Crystal, Space group, Method, Result
trigonal NiPd₂Zn₃, P-3m1, r2SCAN, real part of the dielectric function at 633 nm -4.9; imaginary part of the dielectric function at 633 nm 14
Cs3Rb2ReO6, C2/m, r2SCAN, Re NQCC (absolute value) 205 MHz; highest zero-field quadrupole resonance frequency of the Re nuclei 61.5 MHz
monoclinic Cu₂MgSiSe₂S₂, C2, r2SCAN, incompressibility 74 GPa
tetragonal Mg₈PtIn₅, I-4m2, r2SCAN, "ε″ (interband, 3 eV) 8.2; ε″ (interband, 5 eV) 2.2"